Computed values

wurtzite GaN, stress-free, single domain / r2SCAN+rVV10 (remark: not checked against measurements) / piezoelectric coefficient e33: 0.79 C/m² / piezoelectric coefficient e31: -0.44 C/m² / piezoelectric coefficient e15: -0.31 C/m² / piezoelectric stress constant e31,f of a clamped thin film: -0.63 C/m²
a-InGaZnO4 (low density, 4.75 g/cc), 13 O atoms (those within 4 Å of the defect) at an O vacancy holding one H (charge +1; as H on metal; the missing O was bonded to 3 In; nearest metals In at 1.9 Å, In at 2.1 Å, In at 2.1 Å, Zn at 3.2 Å and Zn at 3.4 Å) / r²SCAN (remark: not checked against measurements; a learned potential made the glass; without the cell's charged background, about 0.2 eV higher per unit of positive charge) / average initial-state O 1s core-level binding energy shift relative to the same atoms in the defect-free structure: 0.18 eV
freestanding (100)-oriented Hf0.5Zr0.5O2 thin film 6 cation layers thick, cut from the ferroelectric orthorhombic Pca2_1 phase, polar axis c, Hf and Zr in alternate planes, with 1 × (O replaced by 2 Cl) on each face per 26 Å² cell / r2SCAN+rVV10 (remark: not checked against measurements) / γ_surf (mean of both faces, relative to the crystal and free HCl and H2O at 0 K): 1.20 J/m2 / formation energy relative to bulk monoclinic P21/c and gas-phase HCl and H2O at 0 K: 358.1 meV per cation / ΔE_bulk of the parent phase relative to the m-phase (P21/c): 38.7 meV per cation / reaction energy relative to the bare film per O replaced by 2 Cl, consuming HCl and releasing H2O (negative if favorable): -1.066 eV / vacuum level (VL) offset of the +P face with respect to the −P face: -0.31 eV / IE shift vs. bare film (from bulk E_v, avg. of both faces): 1.28 eV
C2H4 adsorbed on Ir(211) / r2SCAN+rVV10//rev-vdW-DF2 (remark: the same calculation in rev-vdW-DF2 missed its lab check) / energy of adsorption (negative = exothermic): -2.26 eV / formation energy relative to CH4(g) and H2(g): 0.35 eV
N_O in amorphous In-Ga-Zn-O (In:Ga:Zn = 3:1:1), at an O site originally bonded to Zn at 1.91 Å, Zn at 1.94 Å, In at 2.10 Å / DD-PBE0 (remark: a learned potential made the glass; not checked against measurements, and a related check on crystals missed; a single hole may be bound too weakly; one site in one model; may include the glass's own relaxation; includes a lasting rearrangement of the glass) / (0/+) level's depth below the conduction band minimum: 1.41 eV / (0/+) level relative to the valence band maximum: 1.59 eV
bare (0001) face of ruthenium, reaction [C5H9O2]* + Ru(tmm)(CO)3 → [C5H9O2]Ru(tmm)(CO)2* + CO (Ru(tmm)(CO)3 = tricarbonyl(trimethylenemethane)ruthenium) at a full inhibitor layer of pivalic acid (bound by tBuCOOH → C5H9O2* + ½ H2; 3.8 per nm²), 1.57 nm² cell, gas at 10 Pa / transition-state theory on optB88-vdW//r2SCAN+rVV10 (remark: not checked against measurements; from a constrained structure, not a true saddle; the final products' energy is unknown; with estimated vibrations) / log₁₀ of the net reaction rate per surface site (s⁻¹) at 150 °C, side reactions ignored: -34.9 / log₁₀ of the net reaction rate per surface site (s⁻¹) at 250 °C, side reactions ignored: -28.5 / log₁₀ of the net reaction rate per surface site (s⁻¹) at 350 °C, side reactions ignored: -24.1
4H-SiC [P63mc], Mg on Si's site next to a vacancy of C, on the hexagonal site of C and the quasi-cubic site of Si, net spin 1 μB at charge -1 and 0 μB at charge -2, in a metastable form at charge -1 / DD-r2SCAN / mass-weighted displacement ΔQ between charge states -1 and -2: 1.29 amu^½ Å / max. atomic displacement, -1/-2: 0.14 angstrom
Ge-doped wurtzite AlN with Ge on 12.5% of cation sites and charge-compensating vacancies on 4.17% of cation sites, stress-free, one quasi-random Al40Ge6N48 cell / PBEsol (remark: the same calculation in r2SCAN+rVV10 missed its lab check) / optical dielectric constant normal to the c-axis: 4.72 / ε_∞,∥: 4.93
hydrogenated amorphous silicon carbon nitride (SiCN:H) with 39 at.% H (model composition Si36N22C28H54), one triplet O2 molecule, at one cell's bottleneck, in a ring of 12 Si, 5 C and 7 N atoms, centred 1.47 Å from the nearest atom of the undisturbed glass, closest contact O to H 2.00 Å / PBE0-D3(BJ) on r2SCAN+rVV10 geometries (remark: not checked against measurements; the glass is a bond-switching model; the search can miss sites where the gas takes an electron or reacts) / permeation activation energy E_P (maximum along the most favorable pathway through the glass, measured from the free gas): 1.15 eV / diffusion barrier (highest point on the lowest-barrier path through the glass, relative to the lowest-energy site): 1.38 eV
gas-phase dissociative electron attachment e⁻ + Mo(O)EtCl → MoOCl⁻ + C2H5 / B2GP-PLYP-D3(BJ)//ωB97X-D3(BJ) (remark: not checked against measurements; a ground state's spin is unsure) / thermodynamic threshold (T = 0 K): 1.28 eV
bare Mo(110), one impact of a neutral 5 eV Cl atom, incident along the normal, aimed at a point 0.1 Å from the highest Mo atom, on a line that passes 0.10 Å from Mo at the top and 1.47 Å from Mo 2.1 Å below the top, slab at 0 K, depths below the host's highest atom, negative above it / r2SCAN molecular dynamics (remark: one trajectory, not a mean) / potential energy change at 69.9 fs: 0.98 eV / potential energy change at 89.8 fs: 1.73 eV / potential energy change at 133.4 fs: 3.26 eV
gas-phase reaction WOBr4 → WOBr3 + Br / a collision-limit estimate on CCSD(T)//PBE0-D3(BJ) with Lindemann falloff (remark: not checked against measurements) / log10 of the upper-bound rate coefficient in s⁻¹ (300 °C, 100 Pa N2 buffer gas): -2.1